Simulation summary

Q: What does GGA-PBEsol give for Na2TaNbO6 (Fm-3m) (remark: doubtful)?
A: The hole effective mass m_h* harmonically averaged over directions is 1.545 m0.

Task: estimate the r²SCAN result for Ca2TiSnO6 (No. 123) (remark: doubtful).
Answer: hole effective mass m_h* harmonically averaged over directions 1.146 m0

Q: What does r²SCAN give for Be2CdZnTe4 (No. 8)?
A: The hole effective mass m_h* harmonically averaged over directions is 0.306 m0.

Task: estimate the r²SCAN result for In2GaBAlSb5 (C2) (remark: doubtful: the gap is so narrow that the bands may be inverted).
Answer: hole effective mass m_h* harmonically averaged over directions 0.066 m0

Q: What does GGA-PBE give for CaMg2P2O8 (No. 160) (remark: doubtful)?
A: The hole effective mass m_h* harmonically averaged over directions is 2.610 m0.

Task: estimate the rSCAN result for GaAl2AsSb2 (Imm2).
Answer: hole effective mass m_h* harmonically averaged over directions 0.159 m0

Q: What does LAK give for In2TeS (Pmn21)?
A: The hole effective mass m_h* harmonically averaged over directions is 0.362 m0.

Q: What does PW91 give for ordered Sb2S1.5Te1.5 (No. 12)?
A: The hole effective mass m_h* harmonically averaged over directions is 0.315 m0.

Q: What does DFT-LDA give for GaBAl4N6 (No. 8)?
A: The hole effective mass m_h* harmonically averaged over directions is 0.751 m0.

Task: estimate the GGA-PBE result for CsTlTiF6 (No. 156) (remark: doubtful).
Answer: hole effective mass m_h* harmonically averaged over directions 2.862 m0

Task: estimate the r²SCAN result for a 2D sheet of ordered In0.5Ga0.5S.
Answer: hole effective mass m_h* harmonically averaged over directions 3.869 m0

In experiments on CdTe (F-43m), the hole mass is 0.66 m_e (zincblende, 77 K).
Q: What does GGA-PBEsol give for zinc-blende CdTe (F-43m)?
A: The hole effective mass m_h* harmonically averaged over directions is 0.140 m0.

Task: estimate the PBE+D3(BJ) result for Al4N3F3 (No. 5).
Answer: hole effective mass m_h* harmonically averaged over directions 1.880 m0

Task: estimate the DFT-LDA result for Pb2MoWO8 (No. 82).
Answer: hole effective mass m_h* harmonically averaged over directions 1.355 m0

Task: estimate the PBE+D3(BJ) result for a 2D sheet of Ga3Se2S (No. 8) (1L) (remark: doubtful).
Answer: hole effective mass m_h* harmonically averaged over directions 2.291 m0

Q: What does GGA-PBEsol give for zinc silicate (Zn2SiO4) (No. 55)?
A: The hole effective mass m_h* harmonically averaged over directions is 1.176 m0, the Hill shear modulus is 71.47 GPa, the Hill-averaged Young's modulus is 189.9 GPa, the Poisson's ratio ν_H in the Hill approximation is 0.329 and the longitudinal acoustic velocity (polycrystalline average) is 6.950 km/s.

Task: estimate the mBJ result for Al4TaNb3O16 (No. 71).
Answer: hole effective mass m_h* harmonically averaged over directions 1.892 m0

Task: estimate the r2SCAN+D3(BJ) result for ZrSn3S8 (P-3m1).
Answer: hole effective mass m_h* harmonically averaged over directions 0.622 m0

Task: estimate the rev-vdW-DF2 result for W2SSe2Te (No. 8).
Answer: hole effective mass m_h* harmonically averaged over directions 0.995 m0

Q: What does GGA-PBE give for Si5C3Ge2 (C2) (remark: doubtful)?
A: The hole effective mass m_h* harmonically averaged over directions is 0.505 m0.

Q: What does GGA-PBEsol give for ordered K0.4Na0.6Cl (No. 139) (remark: doubtful)?
A: The hole effective mass m_h* harmonically averaged over directions is 2.096 m0.

Q: What does r²SCAN give for Ba2ZrSnO6 (No. 123) (remark: doubtful)?
A: The hole effective mass m_h* harmonically averaged over directions is 1.121 m0.

Q: What does DFT-LDA give for Li2ZrMoO6 (No. 148)?
A: The hole effective mass m_h* harmonically averaged over directions is 1.875 m0, the Hill shear modulus is 81.80 GPa, the Hill-averaged Young's modulus is 206.6 GPa, the stiffness matrix element C11 is 250.8 GPa and the stiffness matrix element C12 is 61.51 GPa.

Q: What does RPBE give for Al2TaNbO8 (No. 8)?
A: The hole effective mass m_h* harmonically averaged over directions is 2.852 m0.

Task: estimate the DFT-LDA result for ordered Sc0.6Al0.4N (No. 71).
Answer: hole effective mass m_h* harmonically averaged over directions 0.411 m0

Q: What does PBE+D3(BJ) give for Mg2ZnCl6 (No. 12) (remark: doubtful)?
A: The hole effective mass m_h* harmonically averaged over directions is 2.283 m0.

Q: What does GGA-PBE give for Li4Na3AgS4 (P-43m)?
A: The hole effective mass m_h* harmonically averaged over directions is 0.811 m0, the Hill shear modulus is 12.67 GPa, the Hill-averaged Young's modulus is 34.13 GPa, the highest Gamma-point phonon wavenumber of the calculated cell is 342.2 cm^-1 and the mixing energy relative to LiAgS and LiNaS in the F-43m structure is 3.255 meV atom⁻¹.

Task: estimate the GGA-PBE result for Al12SbP3As8 (No. 8).
Answer: hole effective mass m_h* harmonically averaged over directions 0.264 m0 and mixing energy relative to Al3PAs2 and Al3SbAs2 in the Imm2 structure 6.517 meV atom⁻¹

Q: What does GGA-PBE give for Al5GaN6 (No. 157)?
A: The hole effective mass m_h* harmonically averaged over directions is 0.638 m0, the Hill shear modulus is 118.4 GPa, the Hill-averaged Young's modulus is 294.2 GPa, the highest Gamma-point phonon wavenumber of the calculated cell is 709.1 cm^-1, the mixing energy relative to GaN and AlN in the P63mc structure is 2.420 meV atom⁻¹ and the Poisson's ratio ν_H in the Hill approximation is 0.243.

Task: estimate the GGA-PBE result for TlInPb2I6 (No. 38).
Answer: hole effective mass m_h* harmonically averaged over directions 1.928 m0, highest Gamma-point phonon wavenumber of the calculated cell 96.59 cm^-1 and mixing energy relative to TlPbI3 and InPbI3 in the Cmcm structure 0.011 meV atom⁻¹

Task: estimate the PBE+D3(BJ) result for AgP2SbSe6 (C2).
Answer: hole effective mass m_h* harmonically averaged over directions 0.745 m0

Task: estimate the GGA-PBE result for Mg2CdHgTe4 (No. 8).
Answer: hole effective mass m_h* harmonically averaged over directions 0.233 m0, Hill shear modulus 12.76 GPa and Hill-averaged Young's modulus 34.07 GPa